Simulation summary

Within r2SCAN+rVV10, single In atom on freestanding 1T-TiS₂ monolayer with two S vacancies at nearest sites on opposite faces (in its adsorbed configuration) (remark: this method missed its lab check) is found to have an atom-to-midplane distance of the sheet of 3.23 angstrom.